First-principles data

According to r²SCAN+rVV10 with HSE06 band edges, a Sr3V2O8(01-12)/KLaO2(10-14) stack has a valence band offset ΔE_v (positive if lower in the substrate) of -2.11 eV and a conduction band offset ΔE_c (positive if lower in the substrate) of -2.01 eV.